Computed values

exchange reaction HfF4(g) + AlCl3(g) → HfClF3(g) + AlCl2F(g) | ωB97X-D3(BJ) | reacting Hf-F bond length in reactant 1 1.90 Å | Mayer's bond order for the reacting hafnium-fluorine bond in the first-listed reactant 0.98 | Hirshfeld partial charge on the Hf atom of the first reactant 1.07 e | bond distance d(Al–Cl) (reactant 2, reacting bond) 2.07 Å | second-reactant Mayer bond order for the Al–Cl bond that undergoes reaction 1.27 | Al Hirshfeld charge (reactant 2) 0.54 e